Simulation summary

| Formula | Space group | Functional | Remark | ΔE_mix vs. Fm3̄m Cs₂PtF₆ and Fm3̄m Cs₂PtCl₆ [meV atom⁻¹] |
|---|---|---|---|---|
| Cl1 Cs2 F5 Pt1 | I4mm | HSEsol | doubtful: it includes the strain energy of another functional's geometry | 19.32 |